Compound & Space group & System & Theory & Maximum change in position of a host atom [angstrom] \\
\hline
cubic BaZrO3 & Pm-3m & neutral Ar interstitial, 40-atom cell & r2SCAN & 0.788 \\